Ba1 Mg2 Rh1 in Cmcm; r2SCAN; average QTAIM atomic volume of Ba 31.1 Å^3; average QTAIM atomic volume of Mg 13.8 Å^3; average QTAIM atomic volume of Rh 46.8 Å^3
YPd3Sn2 in P63/mmc; r2SCAN; Re(ε) at 633 nm -4.0; imaginary relative permittivity (2nk) at 633 nm 13
Au1 Y1 Zn2 in Cmcm; r2SCAN; width of the hyperbolic frequency range 0.00 eV; mean ε2 over 800–2500 nm (interband only, no Drude term) 33
Ta2 V1 in Cmcm; r2SCAN; average net Bader charge per Ta atom -0.10 e; average net Bader charge per V atom 0.19 e
Al1 Ca1 Ga1 Pt2 in I-4m2; r2SCAN; average net Bader charge per Ca atom 1.46 e; average net Bader charge per Pt atom -1.98 e; average net Bader charge per Ga atom 0.55 e; average net Bader charge per Al atom 1.96 e
PbTeO3 in C2/c; r2SCAN; minimum Te–O interatomic distance 1.87 Å; minimum Pb–O interatomic distance 2.26 Å
O8 P2 W1 in Pnma; r2SCAN+rVV10; hydrostatic pressure coefficient of the energy gap 38.9 meV/GPa; calculated change in band gap per unit volumetric strain -2.14 eV; calculated change in the smallest direct energy gap per unit volumetric strain -2.14 eV; bulk modulus −V(∂P/∂V) 54.9 GPa
Pd2 Pt1 Sr2 in Immm; r2SCAN; elastic stiffness constant C44 20.6 GPa; elastic stiffness constant C55 13.2 GPa; elastic stiffness constant C66 46.0 GPa
Ni4Pd5Pt2 in C2/m; r2SCAN; atomic volume 14 Å^3/atom
KFe4HC13O13 in Cc; r2SCAN+rVV10; average net Bader charge per K atom 0.93 e; average net Bader charge per Fe atom 0.78 e; average net Bader charge per H atom -0.24 e; average net Bader charge per C atom 0.92 e; average net Bader charge per O atom -1.21 e
P2 Sr3 in Ia-3; r2SCAN+rVV10; atomic volume 36 Å^3/atom
P1 Te1 U1 in I4/mmm; r2SCAN; unscreened plasma frequency 2.17 eV; vF,rms 3.90 ×10⁵ m/s; ρλ 43.8 ×10⁻¹⁶ Ω m²; smallest intraband plasma frequency 1.02 eV; largest intraband plasma frequency 2.56 eV; ρλ product along the best axis 31.4 ×10⁻¹⁶ Ω m²